Computed values

formula; theory; remark; result
CF3CCHC(CF2)O* → CF2CCHC(CF2)O* + F* on the Al-terminated θ-CuAl2(001) surface; harmonic transition-state theory on optB88-vdW//rev-vdW-DF2; "the same calculation in rev-vdW-DF2 missed its lab check on barriers; the barrier may be far too high, as the path may not begin at the reactant's lowest pose"; "log10 of the forward rate constant in s⁻¹ at 200 °C 6.6; log10 of the forward rate constant in s⁻¹ at 300 °C 7.7; log10 of the forward rate constant in s⁻¹ at 400 °C 8.4; log10 of the reverse reaction rate per site in s⁻¹ at unit coverages and 300 °C -5.8"
the gas-phase dissociative electron attachment e⁻ + GeHFCl2 → GeFCl2 + H⁻; CCSD(T)//ωB97X-D3(BJ); not checked against measurements; thermochemical onset at 0 K 2.78 eV